First-principles data

DFT-PBEsol run on Ni₄SnSiO₈ (space group F-43m, cubic) (remark: doubtful) finished: directionally averaged hole effective mass (harmonic mean) = 1.879 m_e